Compound; Case; Functional; Remark; E_seg relative to the most stable site in bulk Ru (negative if bound) [eV]
C atom in an interstitial site of the asymmetric 70° (10 -6 -4 1)/(8 -6 -2 -9) GB in hcp Ru; number 9 of 94 candidate sites, most stable first, ranked by a machine-learned force field, solute areal density 0.99 nm⁻²; RPBE; not checked against measurements; -1.13